Computed values

Ti8C3N4 (space group C2/m), neutral N vacancy (site 2 of 3), 30-atom cell, from the pure elements
functional: r²SCAN
formation energy: 5.13 eV

CrIrAl2 (space group Fm-3m), neutral Al vacancy defect, 32-atom cell, from the pure elements
functional: PBEsol
formation energy: 2.02 eV

ZrIrPdAl (space group F-43m), neutral Zr-on-Pd antisite, 32-atom cell, from the pure elements
functional: vdW-DF-C09
remark: doubtful: it includes the strain energy of another functional's geometry
formation energy: 1.10 eV

Cs2SrCdCl6 (space group Fm-3m), neutral interstitial Sr, 30-atom cell, from the pure elements
functional: r²SCAN
formation energy: 2.27 eV